Calculated properties

AlH2F adsorbed on Ir(111) by r2SCAN+rVV10//rev-vdW-DF2 (remark: the same calculation in rev-vdW-DF2 missed its lab check; a bond is so stretched that an adsorbate may be little more than its pieces) → adsorption energy E_ads (negative = bound) -4.71 eV, formation energy w.r.t. Al(s) + HF(g) + H2(g) -5.03 eV